{"formula": "Be₃N₂", "sg": "P6₃/mmc, #194", "xc": "r2SCAN", "net magnetic moment μ [μB/atom]": 0.0}
{"formula": "CaCuN", "sg": "P4₂/mmc, #131", "xc": "r²SCAN+rVV10", "calculated density [g/cm3]": 4.34, "ΔE vs. competing phases [meV/atom]": -57, "cohesive energy per atom [eV/atom]": 4.40}